Formula & Space group & System & Method & Remark & Result & measured \\
\hline
four-layer hexagonal BaRuO3 & - & 600 K & r2SCAN meta-GGA & - & phonon frequency below which 50% of the heat is carried 65 1/cm; phonon frequency below which 90% of the heat is carried 249 1/cm & - \\
Sr2SnSbP & P2_1/m, No. 11 & hole carriers & HSE06 + SOC & - & S (900 K, doping 1e+18 cm⁻³) 73 μV/K; S (900 K, doping 1e+19 cm⁻³) 474 μV/K; S (900 K, doping 1e+20 cm⁻³) 290 μV/K; S (900 K, doping 1e+21 cm⁻³) 84 μV/K & - \\
Ba3ZnTa2O9 & P-3m1, No. 164 & hole carriers & r2SCAN + SOC & - & S (600 K, doping 1e+18 cm⁻³) 847 μV/K; S (600 K, doping 1e+19 cm⁻³) 649 μV/K; S (600 K, doping 1e+20 cm⁻³) 450 μV/K; S (600 K, doping 1e+21 cm⁻³) 254 μV/K & - \\
Fe3Al2Si3 & P-1 & - & r2SCAN meta-GGA & - & Fröhlich binding energy for holes 13 meV; binding energy Eb of the Frohlich electron polaron 28 meV & - \\
Ge2As2Te5 & P-3m1, No. 164 & - & r2SCAN + SOC & The undoped crystal's own electrons and holes change the coefficient by 10 μV/K or more up to 10¹⁸ per cm³ at 300 K, up to 10¹⁹ at 600 K and up to 10²⁰ at 900 K, and the second set's often at heavier doping and lower temperature too. Those values hang on the gap, and on giving electrons and holes the same relaxation time. r2SCAN usually makes a gap too narrow. HSE06 gives these bands a gap of 0.37 eV & Seebeck coefficient α at 300 K without doping 50 μV/K; Seebeck coefficient α at 600 K without doping 30 μV/K; Seebeck coefficient α at 900 K without doping -2 μV/K & - \\
TeSe3O & P1 & electrons & HSE06 + SOC & - & S (300 K, doping 1e+18 cm⁻³) -588 μV/K; S (300 K, doping 1e+19 cm⁻³) -391 μV/K; S (300 K, doping 1e+20 cm⁻³) -206 μV/K; S (300 K, doping 1e+21 cm⁻³) -68 μV/K & - \\
K2Mg(H2P2O7)2·2H2O & P-1, No. 2 & - & r2SCAN meta-GGA & - & dimensionless Fröhlich coupling strength for electrons 3.38; electron polaron binding energy 205 meV; electron effective mass including polaronic renormalisation 1.1 m₀; effective LO phonon energy ħω_LO 58 meV & - \\
ordered Cd0.5Zn0.5Se & Pmn2_1, No. 31 & n-type conduction & r2SCAN + SOC & - & S (300 K, doping 1e+18 cm⁻³) -223 μV/K; S (300 K, doping 1e+19 cm⁻³) -76 μV/K; S (300 K, doping 1e+20 cm⁻³) -21 μV/K & - \\
cubic YOF & F-43m, No. 216 & - & r2SCAN meta-GGA & - & powder SHG coefficient 4.89 pm/V; d_max for E(2ω) ∥ E(ω) 6.69 pm/V; n 1.826; Miller δ 0.385 pm/V & YOF (orthorhombic): refractive index = 1.76 (at 589 nm) \\
2H-SnS2 & - & hole carriers & HSE06 + SOC & - & S (300 K, doping 1e+21 cm⁻³) 145 μV/K & - \\
ZrRhBi & F-43m & holes & HSE06 + SOC & - & S (300 K, doping 1e+18 cm⁻³) 493 μV/K; S (300 K, doping 1e+19 cm⁻³) 298 μV/K; S (300 K, doping 1e+20 cm⁻³) 128 μV/K; S (300 K, doping 1e+21 cm⁻³) 36 μV/K & - \\
La3PdGa5O14 & P321, No. 150 & n-type conduction & HSE06 + SOC & The electrons are so heavy that they may hop rather than move in bands, which the calculation assumes & peak thermoelectric power factor per relaxation time at 300 K 9.9 ×10¹⁰ W/(m K² s); peak thermoelectric power factor per relaxation time at 600 K 12 ×10¹⁰ W/(m K² s); peak thermoelectric power factor per relaxation time at 900 K 13 ×10¹⁰ W/(m K² s) & - \\